DFT-PBE run on rock salt hafnium carbide, +3% equibiaxial strain in (110) (remark: without LO-TO splitting) finished: top optical phonon = 426 cm-1
MACE-MPA-0+D3(BJ) (machine-learned potential) run on BiSb3SeTe5 [R3m] (remark: without LO-TO splitting) finished: top optical phonon = 178 cm-1
MACE-MPA-0+D3(BJ) (machine-learned potential) run on ordered GaTe0.25Se0.375S0.375 [No. 156] (remark: without LO-TO splitting) finished: top optical phonon = 310 cm-1
DFT-PBEsol run on LiAgGa2 [Fm-3m] (remark: without LO-TO splitting) finished: top optical phonon = 296 cm-1
MACE-MPA-0 (machine-learned potential) run on Ni6PtCo [No. 123] (remark: without LO-TO splitting) finished: top optical phonon = 254 cm-1
MACE-MPA-0 (machine-learned potential) run on Ca2SbTaO6 [No. 87] (remark: without LO-TO splitting) finished: top optical phonon = 771 cm-1
DFT-PBEsol run on ZnCaO2 [No. 160] (remark: without LO-TO splitting) finished: top optical phonon = 536 cm-1
SevenNet-0 (machine-learned potential) run on Zr2Au [No. 139] (remark: without LO-TO splitting) finished: top optical phonon = 191 cm-1